Computed values

crystal	space group	functional	bulk modulus B [GPa]
Pd2Ni3GeSi3	Amm2, orthorhombic	PET-OMat-S (machine-learned potential)	154
Ba3Sn8Bi	P3m1	MACE-MPA-0 (machine-learned potential)	35
V5Ir	Cmmm, orthorhombic	PET-MAD-S 1.6 (machine-learned potential)	185
MgIn2Se2Te2	C2	GGA-PBEsol	27
Fe3PdPt3Ni2	Cm	EAM (force field)	191
ordered Cd0.25Zn0.75Se0.75Te0.25	R3m, rhombohedral	r²SCAN	57
Ga2AlP2Sb	Cm, monoclinic	GGA-PBEsol	72
Gd2Co2Pb5Si	Amm2, orthorhombic	GGA-PBEsol	72